We ran r2SCAN on an Ru(0001)/a-W2N/Ru(0001) sandwich with a roughly 10 Å melt-quenched W2N layer between hcp Ru electrodes (energetically most favorable of 3 small supercell samples, bottom-to-top layer order, in-plane alignment with close-packed rows parallel) (remark: a learned potential made the glass) and found that its average Bader charge per W atom in the interlayer is 0.84 e and its average Bader charge per N atom in the interlayer is -1.51 e.

We ran r2SCAN on fcc copper(111) electrodes sandwiching roughly 10 Å of melt-quenched W2B (lowest total energy of 3 small trial structures, bottom layer first, close-packed directions parallel, both leads aligned with one another) (remark: a learned potential made the glass; the film has reacted with the leads) and found that its average Bader charge per W atom in the interlayer is 0.49 e and its average Bader charge per B atom in the interlayer is -0.92 e.